First-principles data

[OFR2] CoLa2SrBaTe2O12 (R3) (remark: doubtful: it includes the strain energy of another functional's geometry): energy of mixing ΔE_mix (reference states: Ba2La2CoTe2O12 and Sr2La2CoTe2O12, both in space group R-3) = 2.516 meV per atom